First-principles data

initially bare 4H-SiC(11-20) after adsorption of 1.9 H per nm², reaction H(g) → H(surface), in-plane supercell area: 1.07 nm2 by rev-vdW-DF2//r²SCAN+rVV10 (remark: r2SCAN+rVV10 missed its lab check on metals) => avg. reaction energy, zero to current coverage -3.63 eV